DFT results

With r2SCAN (on a learned potential's structures, which DFT didn't relax again where its forces were small, with any size correction from that potential's own relaxations), we obtain for Na3NO4 (P-421c) (ion: Na, by: vacancy, directions: 1) a sodium vacancy migration energy of 0.06 eV.
With r2SCAN (on a learned potential's structures, which DFT didn't relax again where its forces were small, with any size correction from that potential's own relaxations), we obtain for NaBS2 (R-3c, no. 167) a sodium vacancy migration energy of 0.21 eV.